Computed values

Calculations on an O atom (bonded to 1 In, 1 Ga and 2 Zn at 1.86 to 2.22 Å) in a-InGaZnO₄ obtained at a quenching rate of 3 K ps⁻¹ (defect-free, quenched sample 5) with HSE06 on r2SCAN geometries (remark: such values missed their lab check; a learned potential made the glass) yield a ¹⁷O quadrupole coupling constant (C_Q) of 2.04 MHz. With HSE06 on r2SCAN geometries, we obtain for an O atom (bonded to 1 In, 1 Ga and 1 Zn; 1.77 Å from the defect) at interstitial H (charge -1; as a hydroxyl; nearest metals Zn at 2.4 Å, Zn at 2.5 Å, In at 2.6 Å, In at 2.8 Å and In at 3.0 Å) in amorphous 2:1:1 indium-gallium-zinc oxide (remark: such values missed their lab check; a learned potential made the glass; metals trap two of the electrons, and in HSE06 such forms are almost never as stable as charge +1) a ¹⁷O quadrupole coupling constant (C_Q) of 3.74 MHz. With LAK on r2SCAN geometries, we obtain for an O atom (bonded to 1 Ga and 2 Zn; 2.75 Å from the defect) at interstitial H (charge -1; as a hydroxyl; nearest metals Zn at 2.4 Å, Zn at 2.4 Å, Zn at 2.6 Å, Zn at 2.6 Å and Zn at 3.3 Å) in amorphous Ga-Zn mixed oxide with a molar Ga-to-Zn ratio of 1:5 (remark: such values missed their lab check; a learned potential made the glass; it may ionize in a larger cell; metals trap two of the electrons, and in HSE06 such forms are almost never as stable as charge +1; includes a lasting rearrangement of the glass) a ¹⁷O quadrupole coupling constant (C_Q) of 3.73 MHz. Calculations on an O atom (bonded to 2 In and 1 Ga at 1.80 to 2.12 Å) (the lower in coupling of 2 such) in amorphous In-Ga-Zn oxide (In:Ga:Zn = 2:2:1) (defect-free, quenched sample 2) with LAK on r2SCAN geometries (remark: such values missed their lab check; a learned potential made the glass) yield a ¹⁷O quadrupole coupling constant (C_Q) of -3.57 MHz. With LAK on r2SCAN geometries, we obtain for an O atom (bonded to 1 Ga and 3 Zn; 3.37 Å from the defect) at an O vacancy (charge 0; the missing O was bonded to 3 In; nearest metals In at 1.5 Å, In at 2.1 Å, In at 2.5 Å, Zn at 2.8 Å and Zn at 3.3 Å) in amorphous In-Ga-Zn oxide (In:Ga:Zn = 4:2:3) (remark: such values missed their lab check; a learned potential made the glass) a ¹⁷O quadrupole coupling constant (C_Q) of -3.71 MHz. With HSE06 on r2SCAN geometries, we obtain for an O atom (bonded to 2 In, 1 Ga and 1 Zn; 3.30 Å from the defect) at an O vacancy (charge 0; the missing O was bonded to 2 In, 1 Ga and 1 Zn; nearest metals In at 1.9 Å, In at 2.2 Å, Ga at 2.4 Å, Zn at 3.0 Å and Zn at 3.4 Å) in amorphous 2:1:3 indium-gallium-zinc oxide (remark: such values missed their lab check; a learned potential made the glass; includes a lasting rearrangement of the glass) a ¹⁷O quadrupole coupling constant (C_Q) of 1.15 MHz. With DFT-r2SCAN, we obtain for an O atom (bonded to 2 In and 1 Ga at 1.84 to 2.16 Å) in amorphous In-Ga mixed oxide with a molar In-to-Ga ratio of 1:1 (defect-free, quenched sample 1) (remark: such values missed their lab check; a learned potential made the glass) a ¹⁷O quadrupole coupling constant (C_Q) of 3.91 MHz and a η_Q of 0.89. Calculations on an O atom (bonded to 1 In, 1 Ga and 2 Zn; to 1 Ga and 3 Zn without the defect; 3.28 Å from the defect) at an O vacancy holding one H (charge +1; as H on metal; the missing O was bonded to 1 In, 1 Ga and 2 Zn; nearest metals Zn at 1.6 Å, In at 2.0 Å, Ga at 2.5 Å, Zn at 3.1 Å and Zn at 3.3 Å) in amorphous 1:1:2 indium-gallium-zinc oxide with LAK on r2SCAN geometries (remark: such values missed their lab check; a learned potential made the glass; includes a lasting rearrangement of the glass) yield a ¹⁷O quadrupole coupling constant (C_Q) of -2.74 MHz. Calculations on an O atom (bonded to 3 Ga at 1.84 to 1.96 Å) in amorphous In-Ga oxide (In:Ga = 1:5) (defect-free, quenched sample 2) with LAK on r2SCAN geometries (remark: such values missed their lab check; a learned potential made the glass) yield a ¹⁷O quadrupole coupling constant (C_Q) of 5.84 MHz. Calculations on an O atom (bonded to 3 In and 1 Zn; 2.80 Å from the defect) at interstitial H (charge +1; as a hydroxyl; nearest metals Ga at 2.4 Å, In at 2.4 Å, Zn at 2.5 Å, Ga at 2.6 Å and Ga at 2.9 Å) in amorphous 2:3:1 indium-gallium-zinc oxide with HSE06 on r2SCAN geometries (remark: such values missed their lab check; a learned potential made the glass) yield a ¹⁷O quadrupole coupling constant (C_Q) of 2.10 MHz. Calculations on an O atom (bonded to 3 In and 1 Ga; 2.53 Å from the defect) at interstitial H (charge -1; as a hydroxyl; nearest metals Ga at 2.5 Å, In at 2.6 Å, In at 2.7 Å, Ga at 2.8 Å and In at 3.1 Å) in amorphous 4:1:1 indium-gallium-zinc oxide with HSE06 on r2SCAN geometries (remark: such values missed their lab check; a learned potential made the glass; metals trap two of the electrons, and in HSE06 such forms are almost never as stable as charge +1; includes a lasting rearrangement of the glass) yield a ¹⁷O quadrupole coupling constant (C_Q) of 3.21 MHz. With DFT-r2SCAN, we obtain for an O atom (bonded to 4 In; 3.05 Å from the defect) at an O vacancy holding one H (charge +1; as H on metal; the missing O was bonded to 3 In and 1 Zn; nearest metals In at 2.0 Å, In at 2.4 Å, In at 2.5 Å, Zn at 2.9 Å and In at 3.4 Å) in amorphous In-Ga-Zn oxide (In:Ga:Zn = 5:1:3) (remark: such values missed their lab check; a learned potential made the glass; the structure isn't a minimum in HSE06) a ¹⁷O quadrupole coupling constant (C_Q) of 3.20 MHz and a η_Q of 0.86. With HSE06 on r2SCAN geometries, we obtain for an O atom (bonded to 4 Zn; 3.67 Å from the defect) at interstitial H (charge -1; as a hydroxyl; nearest metals Zn at 2.4 Å, In at 2.5 Å, Zn at 2.6 Å, In at 2.6 Å and Zn at 2.8 Å) in amorphous In-Zn oxide (In:Zn = 1:3) (remark: such values missed their lab check; a learned potential made the glass; metals trap two of the electrons, and in HSE06 such forms are almost never as stable as charge +1; includes a lasting rearrangement of the glass) a ¹⁷O quadrupole coupling constant (C_Q) of -2.74 MHz. Calculations on an O atom (bonded to 2 Ga and 2 Zn; 2.74 Å from the defect) at an O vacancy (charge 0; the missing O was bonded to 1 In, 1 Ga and 2 Zn; nearest metals Ga at 1.7 Å, Zn at 1.7 Å, Zn at 1.9 Å, In at 2.8 Å and Ga at 3.5 Å) in amorphous In-Ga-Zn oxide (In:Ga:Zn = 1:3:6) with DFT-r2SCAN (remark: such values missed their lab check; a learned potential made the glass; the sign means little, as η is near 1) yield a ¹⁷O quadrupole coupling constant (C_Q) of -2.52 MHz and a η_Q of 0.93. Calculations on an O atom (bonded to 3 In and 1 Zn at 1.96 to 2.27 Å) in amorphous In-Ga-Zn oxide (In:Ga:Zn = 3:1:2) (defect-free, quenched sample 1) with DFT-r2SCAN (remark: such values missed their lab check; a learned potential made the glass) yield a ¹⁷O quadrupole coupling constant (C_Q) of -1.21 MHz and a η_Q of 0.12. With HSE06 on r2SCAN geometries, we obtain for an O atom (bonded to 3 Ga; 3.30 Å from the defect) at an O vacancy (charge +2; the missing O was bonded to 1 In and 2 Ga; nearest metals Ga at 2.2 Å, In at 2.6 Å, Ga at 3.0 Å, Zn at 3.4 Å and In at 3.5 Å) in amorphous 1:3:2 indium-gallium-zinc oxide (remark: such values missed their lab check; a learned potential made the glass; includes a lasting rearrangement of the glass) a ¹⁷O quadrupole coupling constant (C_Q) of 5.43 MHz.